Computed values

HSE predicts that Y_Al–Hᵢ in alpha-aluminium oxide (space group R3̄c) (charge 0, spin 1/2, about C1 symmetry, nucleus: O with 4 Al at 1.85 to 1.98 Å and 1 H at 2.06 Å, 2.06 Å from the atom with the most spin) (remark: this charge is never the stable one) has a ¹⁷O A_iso of -38.3 MHz, an A_dip(¹⁷O) (A∥ = A_iso + 2A_dip) of -8.99 MHz, an eQV_zz/h at the ¹⁷O nucleus of 2.25 MHz, a η_Q of 0.64, a Voronoi atomic spin population ρ of 0.049 electrons and an atomic s spin population ρ_s (PAW sphere) of 0.005 electrons.